Computed values

Formula; Space group; System; Functional; Remark; Result
trigonal barium manganese chromium oxide (BaMnCrO6); P-3m1, #164; -; r2SCAN+U; the magnetic order is undecided; "maximum local magnetic moment 2.78 μ_B; magnetic polarization J 0.26 T; modulus of the electron spin polarization P(E_F) 96 %; ferromagnetic stabilization energy relative to the lowest competing magnetic order 0.0 meV per magnetic atom"
triclinic gold tin oxide (Au2Sn2O3); P1, #1; -; r2SCAN+rVV10; -; ΔE_f -1.2 eV per atom
monoclinic Sc6Mn3Ni6RuGa2; C2/m, #12; (11-2)-oriented surface; r2SCAN; -; surface energy γ 1.9 J/m^2
In7P5S3; R3m; -; r2SCAN+rVV10; -; "volumetric mass density 4.50 g cm⁻³; decomposition energy (negative if stable) 40 meV/atom; atomization energy per atom 3.49 eV per atom"
trigonal magnesium beryllium molybdenum nitride (MgBeMo2N4); P3m1, #156; -; r2SCAN; -; net magnetization 0.0 μB per atom
triclinic SiAs2Se7; P1, #1; -; r2SCAN+rVV10; -; V/N 29 Å³/atom
monoclinic MoSbO5; Pc, #7; -; r2SCAN+rVV10; -; V/N 13 Å³/atom
hexagonal yttrium cobalt germanide (YCoGe); P-62m, #189; -; r2SCAN; the magnetic order is undecided; "maximum local magnetic moment 1.71 μ_B; magnetic polarization J 0.00 T; modulus of the electron spin polarization P(E_F) 0.00 %; ferromagnetic stabilization energy relative to the lowest competing magnetic order -80 meV per magnetic atom"
monoclinic CsLiCo2Si4O10F2; C2/m, #12; -; r2SCAN+U+rVV10; -; bulk modulus 71 GPa
monoclinic GeV2O5; C2/c, #15; -; r2SCAN; -; "G 99 GPa; elastic modulus (E) 258 GPa"
orthorhombic magnesium cobalt oxide (MgCo2O3); Cmmm, #65; -; HSE06; -; V/N 9 Å³/atom
Ti5B6; Cmmm; -; r2SCAN; -; ΔE_f -1.0 eV per atom